DFT results

Q: What does PBE give for the (112̄0) surface of GaAl₄Sb₅ in R3m, rhombohedral (8.8 Å film)?
A: The valence band maximum below the vacuum level is 4.79 eV.